Simulation summary

compound & symmetry & system & functional & result \\
\hline
trigonal In5AlAs6 & P3m1, trigonal & [1-100] axis strained uniaxially by -1.5% & PET-MAD-S 1.6+D3(BJ) (machine-learned potential) & lowest optical phonon frequency at Γ (imaginary shown as negative) 28.65 cm⁻¹ \\
monoclinic Cd2SiO4 & C2/m, monoclinic & - & r²SCAN & lowest optical phonon frequency at Γ (imaginary shown as negative) 77.72 cm⁻¹; relative permittivity ε_r (electronic contribution, averaged over directions) 4.577; n_avg (long-wavelength limit, mean over directions) 2.139 \\
Ca2Si & Fm-3m & - & PET-OMat-S (machine-learned potential) & lowest optical phonon frequency at Γ (imaginary shown as negative) 186.8 cm⁻¹ \\
Sr3Al2Se6 & I4/mmm & - & PBEsol & lowest optical phonon frequency at Γ (imaginary shown as negative) 31.66 cm⁻¹ \\
Sn2NbTe2 & I4/mmm & - & HSE06+D3(BJ) & lowest optical phonon frequency at Γ (imaginary shown as negative) 71.38 cm⁻¹ \\
triclinic TaTiW8 & P-1, triclinic & - & EAM (force field) & lowest optical phonon frequency at Γ (imaginary shown as negative) 108.0 cm⁻¹ \\
trigonal AuSnSb & P3m1, trigonal & under 6 GPa pressure & vdW-DF-cx & lowest optical phonon frequency at Γ (imaginary shown as negative) 117.7 cm⁻¹ \\
Ti4PtCu & P4/mmm & - & PET-OMat-S (machine-learned potential) & lowest optical phonon frequency at Γ (imaginary shown as negative) 93.84 cm⁻¹ \\
monoclinic CdZn2HgSeTe3 & Cm, monoclinic & - & PET-OMAD-S+D3(BJ) (machine-learned potential) & lowest optical phonon frequency at Γ (imaginary shown as negative) 17.15 cm⁻¹ \\
tetragonal ScNbMoGa & P4mm, tetragonal & (110) biaxial strain, ε_∥ = +1%, ε_⊥ = 0 & PET-OMat-S (machine-learned potential) & lowest optical phonon frequency at Γ (imaginary shown as negative) 115.5 cm⁻¹ \\
Nb2BAs & P63/mmc & - & PBEsol & lowest optical phonon frequency at Γ (imaginary shown as negative) 127.2 cm⁻¹; 300 K lattice-scattering resistivity in the basal plane 39.95 μΩ cm; e-ph resistivity at 300 K (I ∥ c) 15.46 μΩ cm; electron-phonon interaction constant lambda 0.299; electronic mean free path at T = 300 K 8.958 nm \\
tetragonal TaNbIr4Al6 & I4/mmm, tetragonal & - & PBEsol & lowest optical phonon frequency at Γ (imaginary shown as negative) 91.76 cm⁻¹ \\